Calculated properties

At the rVV10 level, the (010) surface of PtPdTe2Se2 (space group Pc) (6.5 Å film) (remark: doubtful: it includes the strain energy of another functional's geometry) shows a surface energy per unit area of 0.32 J/m².
According to HISS, a Bi2O3(010) slab (space group No. 60) (10.4 Å thick layer) (remark: doubtful: it includes the strain energy of another functional's geometry) has a surface energy per unit area of 0.20 J/m².
At the PET-OMat-S (machine-learned potential) level, a BaIr(11-20) slab (space group No. 194) (10.9 Å thick layer) shows a surface energy per unit area of 0.58 J/m².
At the MACE-MPA-0 (machine-learned potential) level, a Sr3GeO(001) slab (space group No. 62) (3.5 Å thick layer) shows a surface energy per unit area of 0.63 J/m².
At the r2SCAN+SOC level, a Ru2ZnAl3(110) slab (space group No. 123) (8.8 Å thick layer) shows a surface energy per unit area of 1.74 J/m².
According to PET-OMat-S (machine-learned potential), a MgIrGe(100) slab (space group No. 129) (12.2 Å thick layer) has a surface energy per unit area of 1.23 J/m².
According to vdW-DF-cx, a Rh3Sn4(10-11) slab (space group No. 166) (10.5 Å thick layer) (remark: doubtful: it includes the strain energy of another functional's geometry) has a surface energy per unit area of 1.25 J/m².
At the r2SCAN level, a Pd2ZnIn(110) slab (space group No. 225) (11.1 Å thick layer) shows a surface energy per unit area of 1.08 J/m².
According to PET-OMAD-S (machine-learned potential), a CaCu2Si(10-10) slab (space group No. 166) (5.9 Å thick layer) has a surface energy per unit area of 1.48 J/m².
According to PBEsol, a Ti7Co6(10-11) slab (space group No. 166) (12.5 Å thick layer) has a surface energy per unit area of 2.79 J/m².
At the PET-OMat-S (machine-learned potential) level, a Tl2ZnSnSe4(100) slab (space group No. 121) (12.0 Å thick layer) shows a surface energy per unit area of 0.11 J/m².
At the r2SCAN level, the (100) surface of AcZnAsO (space group P4/nmm) (6.2 Å film) shows a surface energy per unit area of 0.95 J/m².